Calculated properties

Formula  Case  Functional  Remark  ²H QCC (C_Q) [MHz]  Electric-field-gradient (EFG) asymmetry η
amorphous InGaZnO4 of low density (5.24 g/cm³)  H atom (neighbours Ga at 1.63 Å (which has 3 O), Zn at 1.75 Å (3 O); nearest O at 2.68 and 2.74 Å) at interstitial H (charge -1; as H on metal; nearest metals Ga at 1.6 Å, Zn at 1.7 Å, In at 3.3 Å, Ga at 3.4 Å and In at 3.4 Å)  LAK on r2SCAN geometries  such values missed their lab check, which had only other elements; a learned potential made the glass; usually not the lowest form at this charge  0.056  0.74